Computed values

* AgPd3 (Pm-3m): DFT (PBE) (remark: doubtful) ΔH_mix from the Fm-3m end members Ag and Pd -27.18 meV per atom